Simulation summary

An O atom (bonded to 2 Ga and 1 Zn; 2.71 Å from the defect) at an O vacancy (charge 0; the missing O was bonded to 1 Ga and 3 Zn; nearest metals Ga at 1.5 Å, Zn at 1.5 Å, Zn at 2.6 Å, Zn at 2.7 Å and Ga at 3.6 Å) in InGaZnO₄ with an amorphous structure was studied in r²SCAN (remark: not checked against measurements; a learned potential made the glass; with the core hole its sign may differ), where its O 1s binding energy shift without final-state effects, relative to the O average in the defect-free film equals 0.55 eV and its initial-state chemical shift of the O 1s XPS binding energy from the same atom's defect-free value equals 0.14 eV.